First-principles data

Formula & Symmetry & Functional & Volume per atom [A^3/atom] \\
\hline
Mg3RuPd2Pb3 & P-62m & PET-OMAD-S (machine-learned potential) & 19.4 \\